Calculated properties

Task: estimate the DD-PBE0 on HSE06 geometries result for interstitial N in InGaZnO4 [P2/m] (Ga and Zn ordered in rows, charge 0, spin 1/2, about Cs symmetry, nucleus: N with 1 O at 1.34 Å, 1 Ga at 1.91 Å and 1 In at 2.18 Å, part of the defect and with the most spin).
Answer: isotropic hyperfine parameter A$_{iso}$ of ¹⁴N 29.7 MHz, dipolar hyperfine coupling T of ¹⁴N (A∥ = A$_{iso}$ + 2T) 38.4 MHz, ¹⁴N NQCC -5.12 MHz and N↑ − N↓ in the atom's Voronoi cell 0.748 electrons

Q: What does r2SCAN on HSE06 geometries give for the Mg$_\text{Al}$-Mg$_\text{Al}$ associate in aluminum nitride (AlN) (charge +1, spin 3/2, about C1 symmetry, nucleus: N with 3 Al at 1.86 to 1.89 Å and 1 Mg at 2.01 Å, 3.18 Å from the atom with the most spin) (remark: in a test radical the isotropic part was over 25% off the all-electron value)?
A: The isotropic hyperfine parameter A$_{iso}$ of ¹⁴N is 3.95 MHz and the dipolar hyperfine coupling T of ¹⁴N (A∥ = A$_{iso}$ + 2T) is 3.44 MHz.

Task: estimate the r2SCAN on HSE06 geometries result for Al on Si's site next to Al on Si's site in Si2N2O [Cmc21] (charge -1, spin 1/2, about C1 symmetry, nucleus: N with 2 Si at 1.68 to 1.70 Å and 1 Al at 1.82 Å, 2.85 Å from the atom with the most spin) (remark: in a test radical the isotropic part was over 25% off the all-electron value).
Answer: isotropic hyperfine parameter A$_{iso}$ of ¹⁴N 7.56 MHz and dipolar hyperfine coupling T of ¹⁴N (A∥ = A$_{iso}$ + 2T) 2.64 MHz

Q: What does PBEsol on HSE06 geometries give for a Se$_\text{N}$ center in beta-silicon nitride (charge -2, spin 1/2, on the N site with 3 Si at a mean 1.74 Å, about C1 symmetry, nucleus: N with 3 Si at 1.71 to 1.79 Å, 1.79 Å from the atom with the most spin) (remark: this charge is never the stable one)?
A: The isotropic hyperfine parameter A$_{iso}$ of ¹⁴N is 37.5 MHz, the dipolar hyperfine coupling T of ¹⁴N (A∥ = A$_{iso}$ + 2T) is 2.73 MHz, the ¹⁴N NQCC is -2.22 MHz and the N↑ − N↓ in the atom's Voronoi cell is 0.068 electrons.

Task: estimate the r2SCAN on HSE06 geometries result for the B$_\text{N}$-Mg$_\text{B}$ associate in h-boron nitride (at the measured lattice, charge +2, spin 1/2, about Cs symmetry, nucleus: N with 3 B at 1.45 to 1.49 Å, 3.11 Å from the atom with the most spin, mean of 2 alike) (remark: in a test radical the isotropic part was over 25% off the all-electron value).
Answer: isotropic hyperfine parameter A$_{iso}$ of ¹⁴N 1.81 MHz and dipolar hyperfine coupling T of ¹⁴N (A∥ = A$_{iso}$ + 2T) 1.38 MHz

Q: What does DD-PBE0 on HSE06 geometries give for the B$_\text{Ga}$-Be$_\text{Ga}$ associate in gallium(III) nitride (GaN) (charge 0, spin 1/2, about Cs symmetry, nucleus: N with 1 B at 1.67 Å and 3 Ga at 1.98 to 2.00 Å, 2.51 Å from the atom with the most spin)?
A: The isotropic hyperfine parameter A$_{iso}$ of ¹⁴N is 16.5 MHz, the dipolar hyperfine coupling T of ¹⁴N (A∥ = A$_{iso}$ + 2T) is 4.78 MHz, the ¹⁴N NQCC is 1.07 MHz and the N↑ − N↓ in the atom's Voronoi cell is 0.090 electrons.

Q: What does HSE give for the Ti$_\text{Hf}$-N$_\text{i}$ associate in monoclinic hafnium dioxide [P2$_1$/c] (charge +2, spin 1/2, about C1 symmetry, nucleus: N with 2 O at 1.35 to 1.36 Å, 3 Hf at 2.43 to 2.93 Å and 1 Ti at 2.59 Å, part of the defect and with the most spin)?
A: The isotropic hyperfine parameter A$_{iso}$ of ¹⁴N is 45.3 MHz, the dipolar hyperfine coupling T of ¹⁴N (A∥ = A$_{iso}$ + 2T) is 42.8 MHz, the ¹⁴N NQCC is 5.11 MHz, the EFG asymmetry parameter η is 0.38, the N↑ − N↓ in the atom's Voronoi cell is 0.680 electrons and the s contribution to the site's PAW-sphere spin magnetisation is 0.024 electrons.